DFT results

At the r2SCAN meta-GGA level, TaCu3 (P-6m2, #187) shows a computed band gap Eg of 0.00 eV.

According to PET-OMat-S (machine-learned potential), Y2Mn2CSi2 (C2/m, #12) (pressure: 1.5 GPa) has a lowest q = 0 optical phonon frequency ν_opt (minus sign if imaginary) of 136.7 cm^-1.